First-principles data

C on Si's site near the interface of nitrided SiO2 on the polar faces of 4H-SiC (3.2 Å into the 4H-SiC from interface 1, the Si face, (0001), of 4H-SiC against nitrided SiO2, at a site bonded to 4 C) was studied in HSE06 (remark: one site in one model; this method missed its lab check; includes rebonding), where its ε_vert(+1 → 0) − E_VBM of 4H-SiC equals 1.29 eV, its reorganisation energy released in charge state 0 after vertical charge transition from +1 equals 0.78 eV and its ΔQ (+1/0) equals 4.8 amu^½ Å.